HSE06 gives a neutral Cu-on-Te antisite (next to 1 Cu, 1 Hg and 2 In) in CuHgInTe3 (Cm) (36-atom cell, from the pure elements) (remark: doubtful: it includes the strain energy of another functional's geometry) an E_f of 3.09 eV.
HSE06 predicts that a neutral Sn-on-Rh antisite (site 1 of 3) in Sr2Rh4Ga3Sn (P-4m2) (30-atom cell, from the pure elements) (remark: doubtful: it includes the strain energy of another functional's geometry) has an E_f of 1.87 eV.
PBEsol gives a neutral germanium-site vacancy (V_{Ge}) (site 4 of 4) in Ge₇Y₄ (#4) (44-atom host supercell, Y-rich regime) (remark: doubtful: a reported test of magnetic order or of stability may not show what is said of it) an E_f of -0.96 eV.
r2SCAN+SOC predicts that a neutral Pt-on-V antisite (site 1 of 4) in V15Pt (Pm-3m) (32-atom cell, V-rich) has an E_f of 0.69 eV.
MACE-MPA-0 (machine-learned potential) gives a neutral sulfur-site vacancy (V_{S}) (next to 1 Nb and 2 Sn) in MoNbS₈Sn₂ (#25) (24-atom cell, μi = μi(pure element)) (remark: doubtful: it includes the strain energy of another functional's geometry) an E_f of 0.27 eV.
r2SCAN+SOC predicts that a neutral gold-site vacancy (V_{Au}) in Ag₂Au₃Sr (#191) (36-atom cell, μi = μi(pure element)) (remark: doubtful: it includes the strain energy of another functional's geometry) has an E_f of 1.11 eV.
PET-OMat-S (machine-learned potential) gives a neutral Hf-on-Te antisite in Hf6PtTe2 (P31m) (27-atom cell, from the pure elements) an E_f of 1.68 eV.
HSE06 predicts that a neutral Te vacancy (4-fold site) in Pd3Te4 (C2/m) (28-atom cell, Pd-rich) (remark: doubtful: it includes the strain energy of another functional's geometry) has an E_f of 0.03 eV.